DFT results

| Crystal | Symmetry | Theory | Result |
|---|---|---|---|
| Ca3Si9B36C | R3m, no. 160 | r²SCAN | linear pressure coefficient of E_g -8.5 meV/GPa; calculated derivative of the band gap with respect to ln V 1.42 eV; calculated dE_g^dir/d ln V 1.16 eV; bulk modulus (K) 168 GPa |
| YbCoB5O10 | P2_1/c, no. 14 | r2SCAN+U | average Bader charge of Yb 2.26 e; average Bader charge of Co 1.46 e; average Bader charge of B 2.43 e; average Bader charge of O -1.59 e |
| K2CaAs2O7 | P2_1/c, no. 14 | r²SCAN | 2p orbital population per O atom (occupied states) 5.1; DOS-weighted average of E − E_VBM over occupied O 2p states -1.73 eV |
| KBeInI4 | P2_1/m, no. 11 | r2SCAN+rVV10 | E_hull 10 meV/atom; cohesive energy 2.80 eV per atom; density 4.32 g/cc; E_form (SOC) -0.889 eV per atom |